Q: What does DFT-PBEsol give for randomly distributed C vacancies in titanium(IV) carbide (No. 225) (concentration 24% on the carbon sublattice, 12.0 per 100 sites overall)?
A: The mass per unit volume is 4.78 g/cm^3 and the relative volume difference from the pristine crystal with the same number of sites (uncertain by 0.5 percentage points or more) is -0.1 %.